First-principles data

We ran optB88-vdW on B20 PtAl (shear strain of +2.25% between the [110] and [001] directions) and found that its average DOS within approximately ±0.2 eV of the Fermi level is 0.221 states/eV per atom, its E_strained − E_unstrained is 1.663 meV per atom and its shear stress component is 1.576 GPa.

When TiFe2Cr in P4/mmm, no. 123 is calculated with r²SCAN (remark: doubtful), the average DOS within approximately ±0.2 eV of the Fermi level is 0.716 states/eV per atom, the mean carrier speed at the Fermi energy is 2.910 10⁵ m/s, the spin polarization near EF is 29.35 % and the largest on-site spin moment is 2.501 μ_B.

We ran SCAN on Ba2VSbO6 in Fm-3m, no. 225 (remark: doubtful: the run may have ended in a false, metastable or unconverged electronic or spin state) and found that its average DOS within approximately ±0.2 eV of the Fermi level is 0.548 states/eV per atom.

When Pt3Ag5 in R-3m is calculated with LAK (remark: doubtful), the average DOS within approximately ±0.2 eV of the Fermi level is 0.336 states/eV per atom.

We ran HSE06 on Pt5Ag in P4/mmm, no. 123 and found that its average DOS within approximately ±0.2 eV of the Fermi level is 0.900 states/eV per atom.

When CsCl-type CoAl is calculated with PBEsol+SOC, the average DOS within approximately ±0.2 eV of the Fermi level is 0.473 states/eV per atom.

When Hf3TaAl2C2 in P3m1, no. 156 is calculated with optB88-vdW, the average DOS within approximately ±0.2 eV of the Fermi level is 0.345 states/eV per atom.

We ran BEEF-vdW on CoTe5 in P2/m (at 3 GPa) and found that its average DOS within approximately ±0.2 eV of the Fermi level is 0.613 states/eV per atom.

When BaMgCu2P2 in P-3m1, no. 164 is calculated with WC, the average DOS within approximately ±0.2 eV of the Fermi level is 0.118 states/eV per atom.

When LaCuSb in P63/mmc, no. 194 is calculated with PBEsol, the average DOS within approximately ±0.2 eV of the Fermi level is 0.844 states/eV per atom, the Hill shear modulus is 47.56 GPa, the Young's modulus E in the Hill approximation is 119.7 GPa, the direction-averaged ωp is 3.218 eV, the Drude plasma frequency for light polarized in the basal plane is 3.481 eV and the c-axis Drude plasma frequency is 2.615 eV.

We ran r²SCAN-L on Co2Zn2Si in P-3m1, no. 164 and found that its average DOS within approximately ±0.2 eV of the Fermi level is 0.590 states/eV per atom.

We ran LDA on MoW2 in Cmme, no. 67 (in the TaW2 lattice) and found that its average DOS within approximately ±0.2 eV of the Fermi level is 0.560 states/eV per atom.

We ran LDA (VWN) on Mo2SSe2Te in P3m1 (on the lattice of Sn2SSe2Te) and found that its average DOS within approximately ±0.2 eV of the Fermi level is 0.784 states/eV per atom, its spin polarization near EF is 27.82 % and its largest on-site spin moment is 1.492 μ_B.

When Ti2MoSn in Ama2 is calculated with OFR2, the average DOS within approximately ±0.2 eV of the Fermi level is 1.316 states/eV per atom.

When SnGe2 in P-3m1, no. 164 (under biaxial strain of +1% in the (0001) plane, other dimensions fixed) is calculated with HSE12, the average DOS within approximately ±0.2 eV of the Fermi level is 0.024 states/eV per atom, the E_strained − E_unstrained is 2.543 meV per atom and the avg. in-plane stress (+ = tension) is 1.476 GPa.

When beta1-Cu3Al in Fm-3m, no. 225 (under biaxial strain of +2% in the (111) plane, other dimensions fixed) is calculated with LDA (VWN), the average DOS within approximately ±0.2 eV of the Fermi level is 0.272 states/eV per atom and the mean carrier speed at the Fermi energy is 11.71 10⁵ m/s.

When Ti4AlSiN2 in P-6m2, no. 187 is calculated with r²SCAN+rVV10, the average DOS within approximately ±0.2 eV of the Fermi level is 0.435 states/eV per atom.

When LaZrPd2Ge2 in P-3m1, no. 164 is calculated with optPBE-vdW, the average DOS within approximately ±0.2 eV of the Fermi level is 0.555 states/eV per atom.

When Pd2AgZn6 in P-62m is calculated with PBEsol, the average DOS within approximately ±0.2 eV of the Fermi level is 0.276 states/eV per atom.

We ran LDA on V3Ru in Immm, no. 71 and found that its average DOS within approximately ±0.2 eV of the Fermi level is 0.628 states/eV per atom and its mean carrier speed at the Fermi energy is 4.596 10⁵ m/s.

When SrMgZnGa2 in I-4m2, no. 119 ((110) in-plane biaxial strain of +1.5%) is calculated with PBEsol, the average DOS within approximately ±0.2 eV of the Fermi level is 0.438 states/eV per atom, the E_strained − E_unstrained is 2.937 meV per atom and the avg. in-plane stress (+ = tension) is 1.451 GPa.

When Ti2VSi3 in Amm2 (at 12 GPa) is calculated with r²SCAN, the average DOS within approximately ±0.2 eV of the Fermi level is 0.517 states/eV per atom.

When HgZnPb2As4 in I-4, no. 82 is calculated with rSCAN, the average DOS within approximately ±0.2 eV of the Fermi level is 0.071 states/eV per atom.

When CoPdSn4 in P4/mmm, no. 123 is calculated with PBEsol, the average DOS within approximately ±0.2 eV of the Fermi level is 0.451 states/eV per atom, the Hill shear modulus is 37.92 GPa, the Young's modulus E in the Hill approximation is 100.8 GPa, the stiffness matrix element C11 is 147.8 GPa, the stiffness matrix element C12 is 71.06 GPa and the stiffness matrix element C13 is 74.43 GPa.